Simulation summary

CH<sub>3</sub>C(CH<sub>3</sub>)N(a) → CH<sub>3</sub>C(CH<sub>2</sub>)N(a) + H(a) on the Mo(110) facet
functional: harmonic transition-state theory on rev-vdW-DF2
remark: this method missed its lab check on barriers
log10 of the forward rate constant in s⁻¹ (200 °C): 8.2
log10 of the forward rate constant in s⁻¹ (300 °C): 8.9
log10 of the forward rate constant in s⁻¹ (400 °C): 9.5
log10 of the backward rate constant in s⁻¹ (300 °C, per site at unit coverages): 2.7

reaction Rh(CH3C(O)CHC(CH2)O)(acac)2* → Rh(acac)2* + CH3C(O)CHC(CH2)O* on Rh(211), acac: acetylacetonate
functional: harmonic transition-state theory on RPBE//rev-vdW-DF2
log10 of the forward rate constant in s⁻¹ (200 °C): 11.6
log10 of the forward rate constant in s⁻¹ (300 °C): 12.2
log10 of the forward rate constant in s⁻¹ (400 °C): 12.6
log10 of the backward rate constant in s⁻¹ (300 °C, per site at unit coverages): 1.1

the reaction Al(N(CH3)2)Cl2* → AlCl2* + N(CH3)2* on Al-terminated RuAl(100)
functional: harmonic transition-state theory on optB88-vdW//rev-vdW-DF2
remark: the same calculation in rev-vdW-DF2 missed its lab check on barriers
log10 of the forward rate constant in s⁻¹ (200 °C): 0.3
log10 of the forward rate constant in s⁻¹ (300 °C): 2.7
log10 of the forward rate constant in s⁻¹ (400 °C): 4.3
log10 of the backward rate constant in s⁻¹ (300 °C, per site at unit coverages): 11.7
log10 of the reaction probability per collision from the gas (300 °C): 0.0

reaction NH3* → NH2* + H* on Ru(0001) precovered with 1.9 chd per nm², 1.59 nm² cell, chd: 1,3-cyclohexadiene
functional: harmonic transition-state theory on RPBE//rev-vdW-DF2
log10 of the forward rate constant in s⁻¹ (200 °C): 2.3
log10 of the forward rate constant in s⁻¹ (300 °C): 4.2
log10 of the forward rate constant in s⁻¹ (400 °C): 5.6
log10 of the backward rate constant in s⁻¹ (300 °C, per site at unit coverages): 1.2

the reaction Mo(N(CH3)2)* → Mo(CH3NCH2)* + H* on Si-terminated hexagonal MoSi2(10-11)
functional: harmonic transition-state theory on RPBE//rev-vdW-DF2
remark: the surface itself rearranges; the barrier may be too low, as DFT didn't follow the whole path
log10 of the forward rate constant in s⁻¹ (200 °C): 3.4
log10 of the forward rate constant in s⁻¹ (300 °C): 4.9
log10 of the forward rate constant in s⁻¹ (400 °C): 6.1
log10 of the backward rate constant in s⁻¹ (300 °C, per site at unit coverages): 8.6

the reaction SiHF3* → SiF3* + H* on Si-terminated NiSi2(111)
functional: harmonic transition-state theory on r2SCAN+rVV10//rev-vdW-DF2
remark: the same calculation in rev-vdW-DF2 missed its lab check on barriers
log10 of the forward rate constant in s⁻¹ (200 °C): 5.2
log10 of the forward rate constant in s⁻¹ (300 °C): 6.4
log10 of the forward rate constant in s⁻¹ (400 °C): 7.2
log10 of the backward rate constant in s⁻¹ (300 °C, per site at unit coverages): 0.2
log10 of the reaction probability per collision from the gas (300 °C): -7.1

the reaction CH3CC* → CH2CC* + H* on Mo/N-terminated β-Mo2N(001)
functional: harmonic transition-state theory on RPBE//rev-vdW-DF2
log10 of the forward rate constant in s⁻¹ (200 °C): 6.9
log10 of the forward rate constant in s⁻¹ (300 °C): 7.8
log10 of the forward rate constant in s⁻¹ (400 °C): 8.4

dissociation of adsorbed SiIN(CH<sub>3</sub>)<sub>2</sub> into SiN(CH<sub>3</sub>)<sub>2</sub>* and I* on Si-terminated TaSi<sub>2</sub>(10-12)
functional: harmonic transition-state theory on RPBE//rev-vdW-DF2
log10 of the forward rate constant in s⁻¹ (200 °C): 10.5
log10 of the forward rate constant in s⁻¹ (300 °C): 10.9
log10 of the forward rate constant in s⁻¹ (400 °C): 11.3